Simulation summary

r2SCAN predicts that the (110) face of Cu4PdY (F-43m, no. 216) has a work function φ of 3.93 eV. r2SCAN gives Sn4Au4Zr3 (P-43m, no. 215) a V/N of 24.3 Å³ per atom. r2SCAN predicts that NiY3Te2 (C2/m, no. 12) has a density of 5.90 g/cc, a formation energy with respect to competing phases of 86 meV per atom, an energy of cohesion of 4.71 eV atom⁻¹ and a density of states at the Fermi energy of 0.56 per eV per atom. r2SCAN gives Sr2MnTiO6 (P63/mmc) a largest local moment of 2.40 μB, a net magnetization of 0.00 T and an energy advantage of parallel spin alignment over the best alternative arrangement of -26.4 meV per magnetic atom. r2SCAN gives Cu in dilute solid solution in ZnCo4Fe3 (R-3m, no. 166) an E_sol(Cu) of 0.24 eV, a solution energy of Cu referenced to its chemical potential at saturation of 0.39 eV, a ΔV per Cu atom of 2.2 Å³ and an excess of the dissolution enthalpy at saturation over its element-referenced value of 0.15 eV. r2SCAN+rVV10 gives cadmium sulphide (CdS) (P6_3/mmc, no. 194) a density of 5.91 g/cc, a formation energy with respect to competing phases of 90 meV per atom and an energy of cohesion of 2.90 eV atom⁻¹. Measurements on CdS (P63mc) find a cohesive energy of 2.84 eV per atom (heats of formation). Measurements on CdS (hexagonal, P63mc) find a density of 4.82 g/cm³ (298 K). derived from HSE06, and from the study of doping limits (r2SCAN, against HSE06's band edges) gives Al2MgGeP4 (Pmn2_1, no. 31) a width of the Fermi-level window between the doping limits of 0.71 eV. HSE06+D3 gives Mo2Al3Bi3Se13 (P312, no. 149) a formation enthalpy of -0.62 eV atom⁻¹. PBEsol gives V5HTe4 (I4/m, no. 87) a modulus of rigidity (G) of 40 GPa and an E of 99 GPa. r2SCAN predicts that the (110) face of BeOsSi (I4mm, no. 107) has a work function φ of 4.64 eV. r2SCAN gives PdNi2Ta (P2_1/m, no. 11) a modulus of rigidity (G) of 82 GPa and an E of 220 GPa. r2SCAN gives Tc2Ti15Ca15O48 (P1, no. 1) a formation enthalpy of -3.29 eV atom⁻¹.